DFT results

Task: estimate the r2SCAN+SOC result for Pt₃V₂Zn (space group P4/mmm) (+1.5% uniaxial strain along [001], other dimensions held).
Answer: density of states within about 0.2 eV of the Fermi level 0.574 states/eV per atom, energy relative to the unstrained cell 3.327 meV/atom and uniaxial stress, positive in tension 4.953 GPa

Q: What does DFT (r2SCAN) give for Nb2C (space group P-3m1) (+2.4% biaxial strain in the (10-10) plane)?
A: The density of states within about 0.2 eV of the Fermi level is 0.341 states/eV per atom, the mean Fermi velocity is 3.736 10⁵ m/s, the energy relative to the unstrained cell is 18.56 meV/atom and the mean in-plane stress, positive in tension is 8.954 GPa.

Q: What does mBEEF give for AlMnPdRu (space group F-43m) (remark: not the ground state)?
A: The density of states within about 0.2 eV of the Fermi level is 0.555 states/eV per atom, the mean Fermi velocity is 2.902 10⁵ m/s, the spin polarisation near the Fermi level is 71.50 % and the largest spin moment on one atom is 3.830 μB.

Task: estimate the DFT (r2SCAN) result for Fe₂MnSi (space group Fm-3m).
Answer: density of states within about 0.2 eV of the Fermi level 0.915 states/eV per atom, mean Fermi velocity 1.543 10⁵ m/s, spin polarisation near the Fermi level 99.41 % and largest spin moment on one atom 2.881 μB

Task: estimate the WC result for Cu₆ScZr (space group P4/mmm).
Answer: density of states within about 0.2 eV of the Fermi level 0.887 states/eV per atom

Q: What does DFT (r2SCAN) give for Ga₂MgSc₃ (space group P4/mmm) (on the lattice of Sc3ZnGa2)?
A: The density of states within about 0.2 eV of the Fermi level is 0.541 states/eV per atom.

Task: estimate the DFT (LDA) result for Co₂Y₃Zn (space group P4/mmm).
Answer: density of states within about 0.2 eV of the Fermi level 0.724 states/eV per atom, largest spin moment on one atom 0.001 μB and spin polarisation near the Fermi level -1.00 %

Task: estimate the DFT (PBEsol) result for SbSiTa (space group P4/nmm).
Answer: density of states within about 0.2 eV of the Fermi level 0.223 states/eV per atom, shear modulus (Hill average) 103.7 GPa, Young's modulus (Hill average) 253.2 GPa, elastic constant C11 258.6 GPa, elastic constant C12 99.84 GPa and elastic constant C13 89.10 GPa

Task: estimate the DFT (r2SCAN) result for AlTa (space group P2₁3) (on the lattice of TaSn).
Answer: density of states within about 0.2 eV of the Fermi level 0.843 states/eV per atom

Q: What does hybrid DFT (HSE06) give for BC₃Ti₃ (space group P4/mmm)?
A: The density of states within about 0.2 eV of the Fermi level is 0.180 states/eV per atom, the shear modulus (Hill average) is 179.1 GPa, the Young's modulus (Hill average) is 430.7 GPa, the elastic constant C11 is 475.9 GPa, the elastic constant C12 is 125.4 GPa and the elastic constant C13 is 87.58 GPa.

Task: estimate the PBEsol+SOC result for PdMn7 (space group Fm-3m) (remark: doubtful).
Answer: density of states within about 0.2 eV of the Fermi level 1.518 states/eV per atom, largest spin moment on one atom 0.412 μB and largest orbital moment on one atom, in size 0.007 μB

Q: What does hybrid DFT (HSE06) give for C₂Ge₃Sn₅ (space group Cm)?
A: The density of states within about 0.2 eV of the Fermi level is 0.041 states/eV per atom.